Simulation summary

Calculations on monoclinic Hg₂PCl₂ (C2/m) (ion: Cl, by: vacancy) with the learned potential PET-MAD (on structures that it relaxed and DFT didn't) yield a chlorine vacancy migration energy Em (machine-learning interatomic potential) of 0.02 eV.